LaMgAu4Zn2 (R-3m) / r2SCAN / minimum gold–zinc bond distance d_min: 2.71 Å / minimum magnesium–gold bond distance d_min: 2.71 Å / minimum lanthanum–gold bond distance d_min: 3.14 Å
La2Ir12P7 (P-6) / r2SCAN / minimum iridium–phosphorus bond distance d_min: 2.24 Å / minimum lanthanum–phosphorus bond distance d_min: 3.05 Å / minimum lanthanum–iridium bond distance d_min: 3.07 Å
Ge₂MnPd₇ (I4/mmm) / r2SCAN / minimum palladium–germanium bond distance d_min: 2.47 Å / minimum manganese–palladium bond distance d_min: 2.79 Å / smallest palladium–palladium separation d_min: 2.79 Å
SrZnSn (P63/mmc) / r2SCAN / minimum zinc–tin bond distance d_min: 2.64 Å / minimum strontium–tin bond distance d_min: 3.52 Å / minimum strontium–zinc bond distance d_min: 3.53 Å